Relaxed structures from a DFT study of a neutral Ge atom on Ga's site in clean GaAs(001)-β2(2×4)

They can include metastable forms and reference structures, such as a clean host or a free molecule. Learned potentials proposed many of the starting structures, and made any amorphous part.

A slab (As88Ga75GeH24, net moment 1 μB), relaxed in r2SCAN+rVV10 with the first 56 atoms held:
188
Lattice="15.9741 0 0 0 15.9741 0 0 0 27.5" pbc="T T F"
H 0.833 0 6
H 3.16 0 6
H 7.154 0 6
H 8.82 0 6
H 11.147 0 6
H 15.141 0 6
H 3.16 3.994 6
H 4.827 3.994 6
H 7.154 3.994 6
H 11.147 3.994 6
H 12.814 3.994 6
H 15.141 3.994 6
H 0.833 7.987 6
H 3.16 7.987 6
H 7.154 7.987 6
H 8.82 7.987 6
H 11.147 7.987 6
H 15.141 7.987 6
H 3.16 11.981 6
H 4.827 11.981 6
H 7.154 11.981 6
H 11.147 11.981 6
H 12.814 11.981 6
H 15.141 11.981 6
As 1.997 0 6.994
As 5.99 0 6.994
As 9.984 0 6.994
As 13.977 0 6.994
As 1.997 3.994 6.994
As 5.99 3.994 6.994
As 9.984 3.994 6.994
As 13.977 3.994 6.994
As 1.997 7.987 6.994
As 5.99 7.987 6.994
As 9.984 7.987 6.994
As 13.977 7.987 6.994
As 1.997 11.981 6.994
As 5.99 11.981 6.994
As 9.984 11.981 6.994
As 13.977 11.981 6.994
Ga 1.997 1.997 8.406
Ga 5.99 1.997 8.406
Ga 9.984 1.997 8.406
Ga 13.977 1.997 8.406
Ga 1.997 5.99 8.406
Ga 5.99 5.99 8.406
Ga 9.984 5.99 8.406
Ga 13.977 5.99 8.406
Ga 1.997 9.984 8.406
Ga 5.99 9.984 8.406
Ga 9.984 9.984 8.406
Ga 13.977 9.984 8.406
Ga 1.997 13.977 8.406
Ga 5.99 13.977 8.406
Ga 9.984 13.977 8.406
Ga 13.977 13.977 8.406
As 12 1.949 9.822
As 0.019 2.018 9.821
As 4.008 1.954 9.827
As 8.014 2.021 9.829
As 0.02 5.963 9.811
As 4.014 6.029 9.804
As 8.009 5.96 9.812
As 11.995 6.036 9.815
As 4.008 9.946 9.828
As 12 9.941 9.82
As 0.019 10.011 9.823
As 8.014 10.014 9.826
As 8.009 13.948 9.814
As 0.02 13.954 9.812
As 4.016 14.023 9.807
As 11.996 14.023 9.818
Ga 0.103 3.995 11.24
Ga 4.036 4.005 11.183
Ga 12.042 3.996 11.176
Ga 0.057 7.981 11.218
Ga 8.021 7.981 11.206
Ga 0.106 11.991 11.242
Ga 4.032 12 11.183
Ga 12.06 11.981 11.173
Ga 0.049 15.967 11.229
Ga 8.048 15.96 11.226
Ga 8.098 4.003 11.255
Ga 4.084 7.971 11.271
Ga 12.117 7.988 11.28
Ga 8.079 11.988 11.253
Ga 4.093 15.961 11.286
Ga 12.092 15.97 11.297
As 2.077 4.024 12.64
As 6.051 3.985 12.583
As 10.094 4.025 12.638
As 14.044 4.004 12.584
As 10.051 7.948 12.649
As 2.077 12.021 12.646
As 6.046 11.991 12.593
As 14.046 12.015 12.595
As 2.06 7.957 12.652
As 6.074 7.973 12.673
As 14.081 7.963 12.703
As 10.092 12.026 12.651
As 2.06 15.944 12.657
As 10.051 15.935 12.661
As 6.085 15.97 12.686
As 14.072 15.955 12.709
Ga 2.1 2.013 14.001
Ga 10.031 2.013 14.013
Ga 14.049 2.044 14.036
Ga 6.06 5.94 14.035
Ga 2.107 10.004 13.992
Ga 6.063 10.012 14.016
Ge 10.042 9.998 14.006
Ga 14.064 10.036 14.003
Ga 6.071 2.029 14.052
Ga 14.062 5.926 14.092
Ga 2.008 5.971 14.127
Ga 6.069 13.946 14.061
Ga 14.043 13.936 14.122
Ga 2.007 13.967 14.143
Ga 10.127 5.948 14.159
Ga 10.131 13.982 14.192
As 0.119 2.048 15.374
As 4.07 2.044 15.441
As 8.063 2.036 15.449
As 12.013 2.028 15.381
As 4.065 5.936 15.449
As 8.059 5.909 15.449
As 0.121 10.04 15.366
As 4.082 10.044 15.44
As 8.064 10.048 15.446
As 12.02 10.033 15.392
As 4.067 13.931 15.465
As 8.063 13.919 15.48
As 12.135 5.94 15.596
As 0.012 5.95 15.601
As 0.006 13.951 15.614
As 12.128 13.965 15.644
Ga 4.06 7.992 16.738
Ga 8.098 7.962 16.732
Ga 4.063 0.007 16.77
Ga 15.804 0.132 16.841
Ga 12.27 8.068 16.828
Ga 15.815 8.107 16.809
Ga 8.107 15.969 16.796
Ga 12.237 0.148 16.901
Ga 12.203 3.859 16.991
Ga 15.898 3.871 16.992
Ga 4.123 3.988 16.958
Ga 8.019 3.97 16.973
Ga 12.122 11.885 17.043
Ga 15.894 11.866 16.986
Ga 4.133 11.986 16.976
Ga 8.065 12.013 17.032
As 1.965 0.014 18.098
As 6.074 0.009 18.095
As 1.969 8.009 18.085
As 6.08 8.012 18.059
As 10.163 7.978 18.094
As 10.147 15.929 18.164
As 2.085 3.98 18.395
As 10.057 3.965 18.403
As 14.041 8.687 18.397
As 2.081 11.98 18.396
As 14.055 0.719 18.452
As 14.054 3.245 18.502
As 6.065 3.985 18.501
As 14.029 11.214 18.464
As 6.079 11.992 18.517
As 10.049 12.017 18.478
Ga 2.67 6.133 19.428
Ga 9.474 6.104 19.442
Ga 9.476 9.855 19.432
Ga 9.44 1.834 19.474
Ga 2.681 1.853 19.477
Ga 2.688 9.854 19.458
Ga 2.638 14.126 19.478
Ga 6.083 6.205 19.7
Ga 6.089 9.782 19.735
Ga 6.068 1.783 19.764
Ga 6.121 14.21 19.767
Ga 9.94 14.159 19.897
As 4.138 6.728 21.209
As 8.018 6.723 21.223
As 4.142 9.234 21.237
As 8.035 9.229 21.227
As 4.116 14.709 21.242
As 4.117 1.244 21.27
As 7.994 1.282 21.288
As 7.992 14.755 21.303

A slab (As88Ga75GeH24, net moment 1 μB), relaxed in r2SCAN+rVV10 with the first 56 atoms held:
188
Lattice="15.9741 0 0 0 15.9741 0 0 0 27.5" pbc="T T F"
H 0.833 0 6
H 3.16 0 6
H 7.154 0 6
H 8.82 0 6
H 11.147 0 6
H 15.141 0 6
H 3.16 3.994 6
H 4.827 3.994 6
H 7.154 3.994 6
H 11.147 3.994 6
H 12.814 3.994 6
H 15.141 3.994 6
H 0.833 7.987 6
H 3.16 7.987 6
H 7.154 7.987 6
H 8.82 7.987 6
H 11.147 7.987 6
H 15.141 7.987 6
H 3.16 11.981 6
H 4.827 11.981 6
H 7.154 11.981 6
H 11.147 11.981 6
H 12.814 11.981 6
H 15.141 11.981 6
As 1.997 0 6.994
As 5.99 0 6.994
As 9.984 0 6.994
As 13.977 0 6.994
As 1.997 3.994 6.994
As 5.99 3.994 6.994
As 9.984 3.994 6.994
As 13.977 3.994 6.994
As 1.997 7.987 6.994
As 5.99 7.987 6.994
As 9.984 7.987 6.994
As 13.977 7.987 6.994
As 1.997 11.981 6.994
As 5.99 11.981 6.994
As 9.984 11.981 6.994
As 13.977 11.981 6.994
Ga 1.997 1.997 8.406
Ga 5.99 1.997 8.406
Ga 9.984 1.997 8.406
Ga 13.977 1.997 8.406
Ga 1.997 5.99 8.406
Ga 5.99 5.99 8.406
Ga 9.984 5.99 8.406
Ga 13.977 5.99 8.406
Ga 1.997 9.984 8.406
Ga 5.99 9.984 8.406
Ga 9.984 9.984 8.406
Ga 13.977 9.984 8.406
Ga 1.997 13.977 8.406
Ga 5.99 13.977 8.406
Ga 9.984 13.977 8.406
Ga 13.977 13.977 8.406
As 0.019 2.024 9.822
As 4.008 1.958 9.827
As 8.014 2.027 9.829
As 12 1.954 9.822
As 0.02 5.962 9.812
As 4.015 6.029 9.807
As 8.009 5.96 9.815
As 11.995 6.036 9.817
As 4.008 9.94 9.828
As 12 9.936 9.82
As 0.019 10.005 9.823
As 8.014 10.009 9.826
As 8.009 13.948 9.812
As 0.02 13.955 9.811
As 4.015 14.022 9.805
As 11.996 14.023 9.817
Ga 0.101 3.999 11.247
Ga 4.038 4.008 11.19
Ga 12.04 3.999 11.183
Ga 0.055 7.976 11.224
Ga 8.024 7.978 11.215
Ga 0.108 11.986 11.234
Ga 4.03 11.996 11.176
Ga 8.076 11.986 11.245
Ga 12.063 11.978 11.166
Ga 0.05 15.972 11.223
Ga 8.045 15.963 11.217
Ga 8.101 4.006 11.263
Ga 4.087 7.968 11.279
Ga 12.115 7.986 11.287
Ga 4.089 15.963 11.278
Ga 12.094 15.972 11.291
As 2.077 4.028 12.646
As 6.053 3.991 12.593
As 10.095 4.033 12.649
As 14.041 4.014 12.593
As 2.077 12.016 12.64
As 6.044 11.985 12.583
As 10.091 12.02 12.639
As 14.049 12.004 12.585
As 10.05 15.942 12.649
As 6.081 0 12.673
As 10.052 7.944 12.663
As 2.061 7.95 12.658
As 6.078 7.969 12.685
As 14.079 7.954 12.711
As 2.059 15.949 12.651
As 14.073 15.964 12.702
Ga 2.101 2.016 14.003
Ga 6.07 2.027 14.05
Ga 10.032 2.012 14.013
Ga 14.049 2.051 14.037
Ga 2.106 10 13.99
Ga 6.063 10.015 14.018
Ge 10.042 10.001 14.007
Ga 14.063 10.029 14.002
Ga 6.059 13.947 14.034
Ga 6.071 5.939 14.061
Ga 14.045 5.927 14.123
Ga 2.007 5.969 14.144
Ga 14.06 13.934 14.092
Ga 2.007 13.967 14.126
Ga 10.133 5.948 14.192
Ga 10.125 13.981 14.158
As 12.014 2.043 15.382
As 0.12 2.053 15.375
As 4.072 2.055 15.443
As 8.062 2.065 15.446
As 0.12 10.034 15.366
As 4.08 10.03 15.437
As 12.02 10.016 15.391
As 4.064 13.931 15.448
As 8.058 13.918 15.448
As 4.068 5.934 15.465
As 8.065 5.904 15.48
As 8.064 10.011 15.45
As 0.008 5.949 15.615
As 12.131 5.943 15.644
As 0.011 13.95 15.599
As 12.133 13.959 15.596
Ga 4.06 0.009 16.747
Ga 8.083 0.009 16.735
Ga 12.297 0.126 16.839
Ga 15.813 0.128 16.827
Ga 8.125 7.938 16.797
Ga 4.063 7.987 16.76
Ga 15.808 8.109 16.822
Ga 12.214 8.086 16.89
Ga 4.122 11.981 16.95
Ga 12.151 3.843 17.048
Ga 15.895 3.867 17.007
Ga 4.135 3.991 16.984
Ga 8.051 3.979 17.028
Ga 12.171 11.897 16.988
Ga 15.898 11.868 16.973
Ga 8.033 11.993 16.969
As 1.97 0.02 18.092
As 6.074 0.014 18.073
As 10.166 0 18.085
As 1.964 8 18.091
As 6.081 8.005 18.079
As 10.146 7.931 18.175
As 14.06 0.697 18.441
As 2.086 3.988 18.406
As 14.037 8.706 18.407
As 2.081 11.968 18.385
As 10.052 11.963 18.412
As 14.05 3.222 18.51
As 6.077 4.002 18.528
As 10.051 4.018 18.465
As 14.033 11.234 18.458
As 6.069 11.971 18.487
Ga 9.477 1.866 19.437
Ga 2.667 14.117 19.431
Ga 9.473 14.118 19.441
Ga 2.687 1.861 19.473
Ga 2.644 6.138 19.474
Ga 2.684 9.843 19.462
Ga 9.442 9.821 19.471
Ga 6.083 1.789 19.745
Ga 6.079 14.188 19.708
Ga 6.131 6.224 19.755
Ga 6.076 9.774 19.753
Ga 9.942 6.143 19.901
As 8.033 1.239 21.233
As 4.127 6.736 21.229
As 4.13 14.696 21.222
As 8.016 14.707 21.23
As 4.138 1.23 21.252
As 7.993 6.769 21.298
As 4.123 9.243 21.254
As 7.997 9.268 21.282

A slab (As88Ga75GeH24, net moment 1 μB), relaxed in r2SCAN+rVV10 with the first 56 atoms held:
188
Lattice="15.9741 0 0 0 15.9741 0 0 0 27.5" pbc="T T F"
H 0.833 0 6
H 3.16 0 6
H 7.154 0 6
H 8.82 0 6
H 11.147 0 6
H 15.141 0 6
H 3.16 3.994 6
H 4.827 3.994 6
H 7.154 3.994 6
H 11.147 3.994 6
H 12.814 3.994 6
H 15.141 3.994 6
H 0.833 7.987 6
H 3.16 7.987 6
H 7.154 7.987 6
H 8.82 7.987 6
H 11.147 7.987 6
H 15.141 7.987 6
H 3.16 11.981 6
H 4.827 11.981 6
H 7.154 11.981 6
H 11.147 11.981 6
H 12.814 11.981 6
H 15.141 11.981 6
As 1.997 0 6.994
As 5.99 0 6.994
As 9.984 0 6.994
As 13.977 0 6.994
As 1.997 3.994 6.994
As 5.99 3.994 6.994
As 9.984 3.994 6.994
As 13.977 3.994 6.994
As 1.997 7.987 6.994
As 5.99 7.987 6.994
As 9.984 7.987 6.994
As 13.977 7.987 6.994
As 1.997 11.981 6.994
As 5.99 11.981 6.994
As 9.984 11.981 6.994
As 13.977 11.981 6.994
Ga 1.997 1.997 8.406
Ga 5.99 1.997 8.406
Ga 9.984 1.997 8.406
Ga 13.977 1.997 8.406
Ga 1.997 5.99 8.406
Ga 5.99 5.99 8.406
Ga 9.984 5.99 8.406
Ga 13.977 5.99 8.406
Ga 1.997 9.984 8.406
Ga 5.99 9.984 8.406
Ga 9.984 9.984 8.406
Ga 13.977 9.984 8.406
Ga 1.997 13.977 8.406
Ga 5.99 13.977 8.406
Ga 9.984 13.977 8.406
Ga 13.977 13.977 8.406
As 12.002 1.948 9.824
As 0.018 2.021 9.825
As 4.008 1.954 9.83
As 8.014 2.022 9.831
As 0.019 5.966 9.813
As 4.015 6.031 9.81
As 8.005 5.958 9.81
As 12 6.036 9.812
As 4.007 9.941 9.83
As 12 9.944 9.821
As 0.021 10.016 9.82
As 8.014 10.01 9.831
As 8.004 13.946 9.809
As 0.02 13.953 9.812
As 4.015 14.018 9.809
As 11.999 14.024 9.811
Ga 0.116 4 11.239
Ga 4.041 4.005 11.187
Ga 12.021 3.999 11.168
Ga 0.067 7.987 11.211
Ga 8.044 7.97 11.216
Ga 0.102 11.991 11.245
Ga 4.038 11.994 11.187
Ga 12.036 11.99 11.177
Ga 0.051 15.966 11.226
Ga 8.048 15.957 11.218
Ga 8.098 4.004 11.255
Ga 4.096 7.971 11.282
Ga 12.075 7.985 11.279
Ga 8.101 11.993 11.255
Ga 4.093 15.958 11.284
Ga 12.091 15.965 11.292
As 6.053 3.988 12.594
As 10.091 4.018 12.65
As 14.038 3.978 12.582
As 2.077 12.013 12.647
As 6.053 11.979 12.591
As 10.093 12.012 12.646
As 14.039 12.009 12.587
As 2.08 4.019 12.651
As 2.061 7.955 12.659
As 6.085 7.98 12.686
As 10.047 7.954 12.659
As 14.074 8.02 12.679
As 2.06 15.939 12.658
As 10.05 15.937 12.657
As 6.085 15.968 12.684
As 14.074 15.951 12.702
Ga 2.103 2.003 14.006
Ga 10.03 2.002 14.005
Ga 14.053 2.021 14.047
Ga 6.066 5.947 14.049
Ga 2.101 10 14
Ga 6.065 10.016 14.045
Ga 10.029 9.999 13.999
Ga 14.051 10.065 14.043
Ga 6.066 13.937 14.047
Ga 6.066 2.026 14.051
Ge 14.054 5.95 14.096
Ga 2.014 5.969 14.132
Ga 10.118 5.967 14.13
Ga 14.053 13.927 14.103
Ga 2.007 13.958 14.141
Ga 10.126 13.957 14.14
As 0.122 2.038 15.382
As 12.011 2.025 15.381
As 0.121 10.037 15.378
As 4.069 10.029 15.445
As 8.061 10.039 15.444
As 12.009 10.025 15.379
As 4.071 2.042 15.452
As 8.062 2.052 15.45
As 4.065 5.927 15.469
As 8.069 5.917 15.468
As 4.067 13.92 15.462
As 8.066 13.911 15.461
As 0.017 5.943 15.647
As 12.114 5.952 15.645
As 0.007 13.938 15.614
As 12.125 13.945 15.614
Ga 8.079 7.984 16.743
Ga 8.078 15.97 16.75
Ga 12.291 0.111 16.85
Ga 15.817 0.113 16.84
Ga 4.056 7.985 16.755
Ga 15.807 8.126 16.845
Ga 4.055 15.969 16.762
Ga 12.303 8.125 16.854
Ga 12.214 3.84 17.009
Ga 15.897 3.842 17.019
Ga 4.116 3.98 16.982
Ga 8.023 3.979 16.991
Ga 12.206 11.86 16.99
Ga 15.903 11.861 16.999
Ga 4.117 11.971 16.967
Ga 8.02 11.972 16.975
As 1.972 0.014 18.114
As 10.157 0.009 18.11
As 1.971 7.991 18.103
As 6.07 7.981 18.087
As 10.16 7.986 18.099
As 6.07 15.966 18.093
As 14.057 0.687 18.45
As 2.086 3.973 18.427
As 10.057 3.972 18.429
As 2.083 11.964 18.411
As 10.056 11.963 18.412
As 14.052 3.21 18.523
As 6.068 3.974 18.524
As 14.057 8.707 18.46
As 14.052 11.231 18.503
As 6.067 11.962 18.508
Ga 9.444 6.122 19.448
Ga 2.675 14.112 19.449
Ga 9.452 14.108 19.445
Ga 2.711 1.844 19.495
Ga 9.435 1.842 19.498
Ga 2.688 6.125 19.45
Ga 2.699 9.838 19.471
Ga 9.447 9.834 19.475
Ga 6.07 6.194 19.743
Ga 6.069 14.168 19.739
Ga 6.07 1.76 19.767
Ga 6.07 9.76 19.751
As 4.14 1.209 21.291
As 8 1.209 21.29
As 4.127 6.726 21.254
As 8.011 6.726 21.257
As 4.136 9.227 21.272
As 8.004 9.227 21.273
As 4.128 14.68 21.253
As 8.009 14.681 21.256

A slab (As88Ga75GeH24, net moment 1 μB), relaxed in r2SCAN+rVV10 with the first 56 atoms held:
188
Lattice="15.9741 0 0 0 15.9741 0 0 0 27.5" pbc="T T F"
H 0.833 0 6
H 3.16 0 6
H 7.154 0 6
H 8.82 0 6
H 11.147 0 6
H 15.141 0 6
H 3.16 3.994 6
H 4.827 3.994 6
H 7.154 3.994 6
H 11.147 3.994 6
H 12.814 3.994 6
H 15.141 3.994 6
H 0.833 7.987 6
H 3.16 7.987 6
H 7.154 7.987 6
H 8.82 7.987 6
H 11.147 7.987 6
H 15.141 7.987 6
H 3.16 11.981 6
H 4.827 11.981 6
H 7.154 11.981 6
H 11.147 11.981 6
H 12.814 11.981 6
H 15.141 11.981 6
As 1.997 0 6.994
As 5.99 0 6.994
As 9.984 0 6.994
As 13.977 0 6.994
As 1.997 3.994 6.994
As 5.99 3.994 6.994
As 9.984 3.994 6.994
As 13.977 3.994 6.994
As 1.997 7.987 6.994
As 5.99 7.987 6.994
As 9.984 7.987 6.994
As 13.977 7.987 6.994
As 1.997 11.981 6.994
As 5.99 11.981 6.994
As 9.984 11.981 6.994
As 13.977 11.981 6.994
Ga 1.997 1.997 8.406
Ga 5.99 1.997 8.406
Ga 9.984 1.997 8.406
Ga 13.977 1.997 8.406
Ga 1.997 5.99 8.406
Ga 5.99 5.99 8.406
Ga 9.984 5.99 8.406
Ga 13.977 5.99 8.406
Ga 1.997 9.984 8.406
Ga 5.99 9.984 8.406
Ga 9.984 9.984 8.406
Ga 13.977 9.984 8.406
Ga 1.997 13.977 8.406
Ga 5.99 13.977 8.406
Ga 9.984 13.977 8.406
Ga 13.977 13.977 8.406
As 0.02 2.02 9.823
As 4.007 1.957 9.83
As 8.014 2.025 9.831
As 12.001 1.951 9.823
As 0.021 5.957 9.809
As 4.015 6.033 9.81
As 8.004 5.961 9.81
As 11.998 6.03 9.809
As 4.007 9.945 9.831
As 12.002 9.939 9.823
As 0.019 10.008 9.823
As 8.014 10.013 9.831
As 8.004 13.949 9.81
As 0.018 13.954 9.813
As 4.015 14.022 9.809
As 12 14.026 9.813
Ga 0.101 3.996 11.246
Ga 4.038 4.009 11.188
Ga 12.036 3.997 11.178
Ga 0.069 7.974 11.208
Ga 8.044 7.973 11.216
Ga 0.116 11.986 11.238
Ga 4.041 11.998 11.187
Ga 12.02 11.988 11.169
Ga 0.049 15.969 11.227
Ga 8.047 15.96 11.219
Ga 8.1 4.008 11.255
Ga 4.097 7.974 11.281
Ga 12.074 7.976 11.278
Ga 8.097 11.997 11.254
Ga 4.093 15.962 11.284
Ga 12.089 15.97 11.293
As 2.076 4.026 12.647
As 6.053 3.994 12.591
As 10.093 4.026 12.647
As 14.039 4.006 12.589
As 6.053 11.985 12.595
As 10.089 12.022 12.65
As 14.039 12.036 12.582
As 14.075 7.916 12.675
As 2.062 7.952 12.657
As 6.085 7.988 12.686
As 10.047 7.952 12.659
As 2.08 12.022 12.65
As 2.059 15.944 12.658
As 10.049 15.943 12.659
As 6.085 15.972 12.685
As 14.072 15.957 12.704
Ga 2.097 2.013 14.003
Ga 6.065 2.032 14.048
Ga 10.032 2.013 14.003
Ga 14.05 2.042 14.03
Ga 6.065 5.953 14.044
Ga 2.108 10.001 13.987
Ga 10.022 10.002 13.988
Ge 14.05 10.02 14.007
Ga 14.051 5.909 14.119
Ga 2.008 5.97 14.139
Ga 10.123 5.969 14.14
Ga 6.065 10.023 14.051
Ga 6.065 13.944 14.051
Ga 14.05 13.948 14.127
Ga 2.008 13.968 14.146
Ga 10.122 13.968 14.146
As 0.117 2.047 15.378
As 4.068 2.048 15.446
As 12.012 2.035 15.38
As 8.062 2.059 15.446
As 0.13 10.042 15.395
As 11.998 10.034 15.399
As 4.067 5.941 15.459
As 8.064 5.93 15.459
As 4.065 10.042 15.451
As 8.065 10.054 15.451
As 4.067 13.927 15.468
As 8.064 13.918 15.469
As 0.009 5.949 15.616
As 12.121 5.959 15.617
As 0.009 13.946 15.622
As 12.12 13.955 15.624
Ga 8.076 7.993 16.742
Ga 4.053 0.007 16.763
Ga 8.076 0.008 16.751
Ga 15.814 0.13 16.844
Ga 4.052 7.993 16.754
Ga 15.803 8.099 16.841
Ga 12.288 0.129 16.856
Ga 12.297 8.1 16.853
Ga 12.208 3.865 16.992
Ga 15.899 3.865 17
Ga 4.117 3.991 16.965
Ga 8.021 3.992 16.976
Ga 12.209 11.875 17.009
Ga 15.896 11.874 17.014
Ga 4.115 11.983 16.983
Ga 8.023 11.984 16.993
As 1.969 0.02 18.116
As 6.067 0.013 18.094
As 10.152 0.016 18.114
As 1.967 8.014 18.102
As 6.067 7.999 18.085
As 10.153 8.011 18.1
As 2.083 3.984 18.407
As 10.058 3.984 18.415
As 14.055 8.696 18.45
As 2.083 11.979 18.427
As 10.055 11.98 18.437
As 14.056 0.711 18.452
As 14.052 3.236 18.507
As 6.065 3.994 18.506
As 14.052 11.218 18.507
As 6.066 11.982 18.525
Ga 2.668 6.135 19.447
Ga 9.452 6.134 19.444
Ga 2.697 1.864 19.477
Ga 9.438 1.862 19.48
Ga 2.705 9.849 19.475
Ga 9.425 9.847 19.477
Ga 2.688 14.131 19.47
Ga 9.431 14.131 19.47
Ga 6.067 6.202 19.732
Ga 6.067 1.797 19.755
Ga 6.067 9.768 19.759
Ga 6.067 14.203 19.753
As 4.124 6.718 21.247
As 4.134 1.27 21.279
As 7.997 1.274 21.281
As 8.005 6.718 21.252
As 4.13 9.221 21.275
As 8 9.22 21.279
As 4.129 14.741 21.27
As 7.999 14.745 21.278

A slab (As88Ga75GeH24, net moment 1 μB), relaxed in r2SCAN+rVV10 with the first 56 atoms held:
188
Lattice="15.9741 0 0 0 15.9741 0 0 0 27.5" pbc="T T F"
H 0.833 0 6
H 3.16 0 6
H 7.154 0 6
H 8.82 0 6
H 11.147 0 6
H 15.141 0 6
H 3.16 3.994 6
H 4.827 3.994 6
H 7.154 3.994 6
H 11.147 3.994 6
H 12.814 3.994 6
H 15.141 3.994 6
H 0.833 7.987 6
H 3.16 7.987 6
H 7.154 7.987 6
H 8.82 7.987 6
H 11.147 7.987 6
H 15.141 7.987 6
H 3.16 11.981 6
H 4.827 11.981 6
H 7.154 11.981 6
H 11.147 11.981 6
H 12.814 11.981 6
H 15.141 11.981 6
As 1.997 0 6.994
As 5.99 0 6.994
As 9.984 0 6.994
As 13.977 0 6.994
As 1.997 3.994 6.994
As 5.99 3.994 6.994
As 9.984 3.994 6.994
As 13.977 3.994 6.994
As 1.997 7.987 6.994
As 5.99 7.987 6.994
As 9.984 7.987 6.994
As 13.977 7.987 6.994
As 1.997 11.981 6.994
As 5.99 11.981 6.994
As 9.984 11.981 6.994
As 13.977 11.981 6.994
Ga 1.997 1.997 8.406
Ga 5.99 1.997 8.406
Ga 9.984 1.997 8.406
Ga 13.977 1.997 8.406
Ga 1.997 5.99 8.406
Ga 5.99 5.99 8.406
Ga 9.984 5.99 8.406
Ga 13.977 5.99 8.406
Ga 1.997 9.984 8.406
Ga 5.99 9.984 8.406
Ga 9.984 9.984 8.406
Ga 13.977 9.984 8.406
Ga 1.997 13.977 8.406
Ga 5.99 13.977 8.406
Ga 9.984 13.977 8.406
Ga 13.977 13.977 8.406
As 0.018 2.023 9.823
As 4.007 1.959 9.827
As 8.014 2.027 9.828
As 12.002 1.956 9.823
As 0.017 5.963 9.817
As 4.015 6.03 9.808
As 8.004 5.957 9.808
As 12.003 6.035 9.816
As 4.007 9.94 9.828
As 12.001 9.936 9.819
As 0.019 10.005 9.82
As 8.014 10.008 9.829
As 8.005 13.949 9.805
As 0.015 13.951 9.816
As 4.014 14.022 9.805
As 12.005 14.024 9.817
Ga 4.036 4.008 11.192
Ga 12.037 4 11.185
Ga 0.079 7.985 11.22
Ga 8.036 7.966 11.214
Ga 0.13 11.977 11.234
Ga 4.046 11.996 11.176
Ga 8.094 11.995 11.245
Ga 12.012 11.978 11.165
Ga 0.053 15.97 11.227
Ga 8.046 15.961 11.212
Ga 12.087 -0.001 11.292
Ga 0.107 3.997 11.252
Ga 8.097 4.007 11.258
Ga 4.097 7.969 11.28
Ga 12.065 7.985 11.286
Ga 4.093 15.964 11.278
As 6.051 3.993 12.592
As 10.091 4.026 12.647
As 14.043 4.023 12.593
As 2.088 12.02 12.642
As 6.053 11.98 12.583
As 10.086 12.022 12.641
As 14.042 12.004 12.583
As 6.085 -0.001 12.672
As 2.077 4.026 12.653
As 2.067 7.939 12.662
As 10.039 7.941 12.657
As 6.082 7.977 12.687
As 14.071 7.953 12.703
As 2.061 15.947 12.652
As 10.047 15.949 12.652
As 14.071 15.957 12.701
Ga 2.104 2.01 14.01
Ga 6.057 2.028 14.045
Ga 10.028 2.014 14.005
Ga 14.059 2.052 14.04
Ga 2.115 9.997 13.972
Ga 6.056 10.018 14.04
Ga 10.02 9.997 13.967
Ge 14.06 10.026 14.024
Ga 6.063 13.943 14.03
Ga 6.052 5.946 14.057
Ga 14.054 13.943 14.121
Ga 2.015 13.969 14.131
Ga 10.118 13.972 14.131
Ga 14.068 5.916 14.156
Ga 2.008 5.961 14.164
Ga 10.118 5.961 14.15
As 12.013 2.036 15.375
As 0.122 2.056 15.381
As 4.071 2.058 15.448
As 8.056 2.065 15.44
As 0.126 10.02 15.38
As 4.061 10.012 15.448
As 8.067 10.04 15.435
As 12.013 10.01 15.373
As 4.071 13.924 15.449
As 8.061 13.92 15.445
As 4.064 5.927 15.481
As 8.058 5.924 15.463
As 0.018 5.941 15.65
As 12.12 5.946 15.624
As 0.014 13.947 15.601
As 12.117 13.956 15.605
Ga 4.052 0.006 16.74
Ga 8.07 0.009 16.733
Ga 8.062 7.987 16.747
Ga 12.298 0.128 16.844
Ga 15.816 0.128 16.827
Ga 4.025 7.97 16.792
Ga 12.311 8.081 16.859
Ga 15.856 8.096 16.886
Ga 4.116 11.971 16.948
Ga 12.216 3.853 17.008
Ga 4.087 3.989 17.013
Ga 7.997 3.99 16.991
Ga 12.22 11.882 16.987
Ga 15.9 11.885 16.996
Ga 8.01 11.981 16.957
Ga 15.961 3.844 17.055
As 1.964 0.004 18.085
As 6.065 0.011 18.073
As 10.157 0.023 18.085
As 1.976 7.955 18.149
As 6.061 7.994 18.086
As 10.16 8.008 18.082
As 14.06 0.693 18.443
As 10.053 3.987 18.406
As 14.061 8.706 18.447
As 2.081 11.959 18.387
As 10.055 11.968 18.383
As 14.06 3.217 18.513
As 2.09 4.02 18.459
As 6.056 4 18.528
As 14.054 11.23 18.494
As 6.066 11.972 18.492
Ga 2.663 1.868 19.434
Ga 2.656 14.109 19.424
Ga 9.475 14.121 19.431
Ga 9.45 1.862 19.475
Ga 9.496 6.139 19.469
Ga 2.692 9.829 19.457
Ga 9.457 9.845 19.468
Ga 6.058 1.785 19.743
Ga 6.068 9.772 19.748
Ga 6.065 14.184 19.709
Ga 6.017 6.218 19.758
Ga 2.19 6.158 19.869
As 4.106 1.23 21.226
As 8.021 6.734 21.232
As 4.118 14.698 21.214
As 8.013 14.695 21.224
As 8.002 1.229 21.255
As 4.135 6.769 21.276
As 8.019 9.243 21.259
As 4.14 9.268 21.267
